| Formula | Symmetry | Case | Functional | Remark | Result |
|---|---|---|---|---|---|
| AlH(CH3)2 adsorbed on Al-terminated RuAl(100) precovered with 1.9 chd per nm² | - | 1.61 nm² cell, chd: 1,3-cyclohexadiene | r²SCAN+rVV10//rev-vdW-DF2 | the same calculation in rev-vdW-DF2 missed its lab check on clean surfaces; the clean surface's cell may differ in width | change in adsorbate binding energy from the clean surface (positive = weakened, negative = strengthened) -0.09 eV |
| rhombohedral Bi3SbTe6 | R-3m, no. 166 | tin atom occupying a tellurium lattice site, an ordered alloy, on the 6c site with 3 Bi neighbours at a mean 3.07 Å | r²SCAN+rVV10 | - | shortest Sn–Te bond length, q = +4 2.94 Å; off-centre displacement of the Sn atom at charge +4 1.23 Å; shortest Sn–Te bond length, q = 0 2.98 Å; off-centre displacement of the Sn atom at charge 0 0.75 Å |